DFT results

We ran r2SCAN on BiKF4 in I41/amd, no. 141 and found that its ΔE_f is -2.8 eV per atom.

When Ba2Tl2O5 in Pnma, no. 62 is calculated with HSE06, the calculated VBM–CBM gap is 1.2 eV.